Calculated properties

Within r2SCAN, an extra B atom in amorphous Ti42Si8N50 (mean over cells) (remark: not checked against measurements; a most stable site has a host atom moved to another place, and a lower one may have been missed; the glass itself settled at a site, which makes this unsure; a cell of the glass isn't fully settled; the settled glass's own saddles weren't calculated, which makes the barrier unsure; an unconverged hop may be higher; a learned potential made the glass) is found to have a zero-point shift in the diffusion activation energy of -0.03 eV.
Within r2SCAN, one carbon atom introduced into the amorphous Ta4N structure (averaged over cells) (remark: not checked against measurements; a cell of the glass isn't fully settled; the settled glass's own saddles weren't calculated, which makes the barrier unsure; a most stable site has a host atom moved to another place, and a lower one may have been missed; the glass itself settled at a site, which makes this unsure; a learned potential made the glass) is found to have a zero-point shift in the diffusion activation energy of -0.02 eV.